Compound; Symmetry; Theory; Mixing enthalpy with respect to Cm TaWS4 and Cm NbWS4 [meV atom⁻¹]
NbS8TaW2; P1, no. 1; PBE+D3(BJ); -0.233